DFT results

NbPt3 (space group Pm-3m, no. 221) was studied in PBEsol, where its elastic constant C44 equals 98.12 GPa, its Poisson's ratio (Hill average) equals 0.355, its longitudinal speed of sound in a polycrystal equals 4.671 km/s, its transverse speed of sound in a polycrystal equals 2.216 km/s and its elastic Debye temperature equals 298.2 K.